| Crystal | Functional | Remark | Log10 of the forward rate constant in s⁻¹ (200 °C, per site at unit coverages) | Log10 of the forward rate constant in s⁻¹ (300 °C, per site at unit coverages) | Log10 of the forward rate constant in s⁻¹ (400 °C, per site at unit coverages) | Log10 of the backward rate constant in s⁻¹ (300 °C, per site at unit coverages) |
|---|---|---|---|---|---|---|
| O* + HBr* → Br* + OH* on Mo(111) | harmonic transition-state theory on optB88-vdW//rev-vdW-DF2 | the same calculation in rev-vdW-DF2 missed its lab check on barriers | 12.2 | 12.3 | 12.3 | -3.3 |